Calculations on Cu2PbS2Se (Imm2, No. 44) with PBEsol yield a K_0 of 67 GPa. With PBEsol, we obtain for Ta2WN3 (P-62c) a K_0 of 334 GPa. Calculations on CoNi5 (Cmmm, No. 65) with EAM (force field) yield a K_0 of 180 GPa. Calculations on BaSrTa4O12 (P2/m, No. 10) with PBEsol yield a K_0 of 130 GPa. Calculations on Ra2SrSeS2 (C2/c) with PBEsol yield a K_0 of 43 GPa. With PBEsol, we obtain for MgScNO (Pmma, No. 51) a K_0 of 142 GPa. Calculations on RbLiTeI6 (P312, No. 149) with PBEsol yield a K_0 of 9 GPa. Calculations on CaRu2C2 (Fddd, No. 70) with PBEsol yield a K_0 of 208 GPa. With PBEsol, we obtain for magnesium orthogermanate (Imma, No. 74) a K_0 of 156 GPa. In the lab, Mg2GeO4 (olivine, Pnma) shows a bulk modulus of 122.6 GPa (298 K). Calculations on In2AlGaB2P6 (P1, No. 1) with PET-OMat-S (machine-learned potential) yield a K_0 of 87 GPa. Calculations on Hf2Zr3Rh (R-3m, No. 166) with PBEsol yield a K_0 of 122 GPa. With PBEsol, we obtain for Cs2Mg2SnTe4 (C2/m) a K_0 of 21 GPa. With BEEF-vdW, we obtain for ordered In0.5Al0.5Sn (P4/mmm, No. 123) a K_0 of 34 GPa. Calculations on Ag2ZnHfTe4 (I-4) with SevenNet-l3i5 (machine-learned potential) yield a K_0 of 38 GPa. With PBEsol, we obtain for Ta3C2As (P63/mmc, No. 194) a K_0 of 260 GPa. With r²SCAN+D3(BJ), we obtain for ordered GaBr0.25Cl0.75 (Cm, No. 8) (remark: doubtful: it relaxed to a cell whose proportions differ from the given one's by over 8%) a K_0 of 19 GPa.